{"formula": "GaAl3As2Sb2", "sg": "P3m1, trigonal", "xc": "PET-OMAD-S (machine-learned potential)", "bulk modulus [GPa]": 56}
{"formula": "SnGe5", "sg": "P2_1/m, monoclinic", "case": "(001) face, 10.1 Å film, hydrogen-capped", "xc": "HSE06", "computed band gap [eV]": 0.58}
{"formula": "RbScGeBr6", "sg": "P312, trigonal", "case": "(11-20) face, 10.5 Å film", "xc": "r2SCAN", "electron affinity [eV]": 3.52}
{"formula": "V2MoPd", "case": "(110) film, about 11 Å thick, with Pt for the outermost Pd", "xc": "r2SCAN", "density of states within about 0.2 eV of the Fermi level [states/eV per atom]": 1.006}
{"formula": "Cu4Al", "sg": "P2_1/m, monoclinic", "xc": "PBEsol", "density of states within about 0.2 eV of the Fermi level [states/eV per atom]": 0.298}
{"formula": "KAg3ZrSe3S", "sg": "R3m, rhombohedral", "xc": "MS-PBEl", "hole mass (harmonic mean over directions) [m_e]": 0.784, "energy of mixing from KAg3ZrSe4 and KAg3ZrS4 in the P-43m structure [meV/atom]": -3.765}
{"formula": "TiSiO4", "sg": "P-421m", "case": "(001) surface, 11.4 Å film", "xc": "HSE06", "mean distance to the nearest neighbour [Å]": 1.778, "distance between the film's outermost nuclei [Å]": 9.747, "shortest distance between two atoms [Å]": 1.716}
{"formula": "wurtz-stannite Ag2CdGeS4", "case": "tin at the germanium position, 1 in 4", "xc": "r2SCAN+rVV10", "substitution energy [eV]": -0.04}
{"formula": "CaY2ZrO6", "sg": "R3, rhombohedral", "case": "barium at the yttrium position (site 2 of 2), 1 in 8", "xc": "optB88-vdW", "net spin moment of the cell [μB]": 1, "largest spin moment on one atom [μB]": 0.118}
{"formula": "SrAuBi", "sg": "P6_3mc, hexagonal", "case": "neutral gold vacancy, 24-atom cell", "xc": "PBEsol", "mean outward shift of the defect site's first shell of neighbours [Å]": -0.174, "largest shift of a host atom [Å]": 0.203}
{"formula": "MgWRh2", "sg": "P4/mmm, tetragonal", "case": "(110) face, 6.1 Å film", "xc": "r2SCAN", "surface energy [J/m²]": 2.21}
{"formula": "ScZrN2", "sg": "P4/mmm, tetragonal", "xc": "r2SCAN", "remark": "doubtful", "density of states within about 0.4 eV of the Fermi level [states/eV per atom]": 0.226}
{"formula": "Na3MoO3F3", "sg": "R3, rhombohedral", "case": "neutral fluorine vacancy, 30-atom cell", "xc": "HSE06", "remark": "doubtful: the result may have an error that comes from the set-up or the analysis", "largest spin moment on one atom [μB]": 0.382}
{"formula": "LaTaN2O", "sg": "Pbcm", "xc": "r2SCAN", "formation energy [eV per atom]": -2.25}
{"formula": "Zr2IrPt3Si4", "sg": "P-4m2", "case": "neutral Ir-on-Zr antisite, 40-atom cell", "xc": "HSE06", "density of states within about 0.4 eV of the Fermi level [states/eV per atom]": 0.222}
{"formula": "KGaH2", "sg": "Cmcm, orthorhombic", "xc": "WC", "mean electron effective mass [electron masses]": 0.13}
{"formula": "SiC2N4", "sg": "Pn-3m, cubic", "xc": "evGW@r2SCAN", "remark": "doubtful: the step to a band edge, which was taken from another method's bands, may not hold here", "computed band gap [eV]": 7.01}
{"formula": "MgScHfFe", "sg": "P4mm, tetragonal", "xc": "HSE06", "remark": "doubtful: it includes the strain energy of another functional's geometry", "formation energy [eV per atom]": 0.15}
{"formula": "SnBi4S7", "sg": "P-3m1, trigonal", "case": "arsenic at the sulfur position (site 2 of 4), 1 in 21", "xc": "r2SCAN", "net spin moment of the cell [μB]": 1, "largest spin moment on one atom [μB]": 0.202}
{"formula": "BaNi2Cu3", "sg": "Cmcm, orthorhombic", "xc": "PBEsol", "density of states within about 0.4 eV of the Fermi level [states/eV per atom]": 0.754}
{"formula": "HfTi2Te6", "sg": "P-31c, trigonal", "xc": "MACE-MPA-0 (machine-learned potential)", "remark": "doubtful: it includes the strain energy of another functional's geometry", "formation energy [eV per atom]": -0.77}
{"formula": "Zr2Pd9Ga", "sg": "P4/mmm, tetragonal", "case": "titanium at the zirconium position, 1 in 4", "xc": "PBEsol", "substitution energy [eV]": 0.77}
{"formula": "CsLi2BiBr6", "sg": "R-3, rhombohedral", "case": "(11-20) face, 6.9 Å film", "xc": "HISS", "computed band gap [eV]": 4.42}
{"formula": "ScZrSi", "sg": "P4/nmm, tetragonal", "case": "neutral antisite zirconium on the scandium sublattice, 24-atom cell, from the pure elements", "xc": "HSE06", "remark": "doubtful: it includes the strain energy of another functional's geometry", "formation energy [eV]": 0.18}
{"formula": "CeNiAs", "sg": "P-6m2, hexagonal", "case": "aluminum at the arsenic position, 1 in 8", "xc": "HSE06", "density of states within about 0.4 eV of the Fermi level [states/eV per atom]": 0.292, "spin polarisation near the Fermi level [%]": 20.47, "net spin moment of the cell [μB]": 9.107, "largest spin moment on one atom [μB]": 1.011}
{"formula": "Au4CuInSn6", "sg": "R3", "case": "neutral Sn vacancy (site 1 of 2), 24-atom cell, from the pure elements", "xc": "r2SCAN+SOC", "remark": "doubtful: it includes the strain energy of another functional's geometry", "formation energy [eV]": 0.14}
{"formula": "Ta2Mo3", "sg": "P4/mmm, tetragonal", "case": "(001) face, 8.0 Å film", "xc": "PBEsol", "density of states within about 0.2 eV of the Fermi level [states/eV per atom]": 1.455}
{"formula": "InSb2Te4", "case": "neutral indium vacancy in a sheet, 28-atom cell, from the pure elements", "xc": "MS0", "remark": "doubtful: it includes the strain energy of another functional's geometry", "formation energy [eV]": 0.20}
{"formula": "TiSn3S7Te", "sg": "P3m1", "case": "As substituting for S (site 2 of 7), 1 in 21", "xc": "r2SCAN", "remark": "doubtful: it includes the strain energy of another functional's geometry", "substitution energy [eV]": 2.03}
{"formula": "zircon scandium vanadate", "case": "sodium at the vanadium position, 1 in 8", "xc": "HSE06", "lattice constant a [Å]": 6.847, "lattice constant c [Å]": 6.145, "mean distance from the doped site to its 4 nearest neighbours [Å]": 2.157, "change in volume per atom [%]": 2.916}
{"formula": "LaY4Ag", "sg": "P4/mmm, tetragonal", "case": "(110) face, 10.1 Å film", "xc": "HISS+SOC", "computed band gap [eV]": 0.00}
{"formula": "KNbO3", "sg": "Amm2", "xc": "r2SCANh", "computed widest gap near the Fermi level [eV]": 3.281, "computed gap between filled and empty levels [eV]": 3.281}